Computed values

Experimentally, CoF3 (phase not stated) has a density of 3.88 g/cm³ (hexagonal crystals). According to r2SCAN+U, CoF3 (I41/amd) has a mass density of 2.95 g/cc.
According to r2SCAN+U, FeCrVO7 (Cc) has a formation energy per atom of -1.84 eV atom⁻¹.
According to r²SCAN, AgFeF₄ (R-3) has a maximum local moment m_max of 4.00 Bohr magnetons, a net magnetization of 0.00 T and an E(lowest non-FM order) − E(FM) of -125 meV per magnetic atom.
According to r²SCAN, Rb₃CeF₆ (Fm-3m) has a magnetization M of 0.10 Bohr magnetons per atom.